Computed values

Task: estimate the HSE06 at r²SCAN's lattice result for P_{Ge} in α-quartz GeO₂ (charge +1, C2 symmetry, local vibrational mode: the highest of 9) (remark: its lab check passed, but had no case like this).
Answer: harmonic wavenumber 1116 cm-1

Q: What does r2SCAN give for an O atom (bonded to 2 In and 2 Zn; 3.87 Å from the defect) at interstitial H (charge -1; as H on metal; nearest metals Ga at 1.7 Å, In at 1.9 Å, Ga at 2.8 Å, Ga at 3.0 Å and Ga at 3.0 Å) in amorphous 2:3:1 indium-gallium-zinc oxide (remark: not checked against measurements; a learned potential made the glass; usually not the lowest form at this charge; without the cell's charged background, about 0.2 eV higher per unit of positive charge; with the core hole its sign may differ)?
A: The initial-state O 1s binding-energy shift (relative to its element's mean in the defect-free film) is -0.17 eV and the initial-state O 1s binding-energy shift (relative to the same atom without the defect) is -0.22 eV.